Calculated properties

Al4Cu3GdO12 (Im-3, cubic) was studied in r2SCAN+U, where its shear modulus G equals 151 GPa and its Young's modulus equals 371 GPa.